First-principles data

* reaction Ru(C2H5)Cp(CO)2* → Ru(C2H5)Cp(CO)* + CO* on Ru(10-15): harmonic transition-state theory on RPBE//rev-vdW-DF2 lg(k_fwd/s⁻¹) at 200 °C 12.3, lg(k_fwd/s⁻¹) at 300 °C 12.4, lg(k_fwd/s⁻¹) at 400 °C 12.5, common logarithm of the rate constant of the back reaction in s⁻¹ per site, at 300 °C and unit coverages -3.2, log10 γ at 300 °C, γ = reaction probability per gas-surface collision -0.7